First-principles data

We ran r2SCAN meta-GGA on the (Si_Al + N_O) complex in alpha-alumina [R-3c, #167] (charge 0, C1 symmetry) and found that its Si-N bond distance at the defect site is 1.721 Å and its total spin moment m_spin is 0 Bohr magnetons.

We ran r2SCAN meta-GGA on the (V_N + Si_N) complex in β-silicon nitride (charge +2, C1 symmetry) and found that its Si-N bond distance at the defect site is 1.925 Å and its total spin moment m_spin is 0 Bohr magnetons.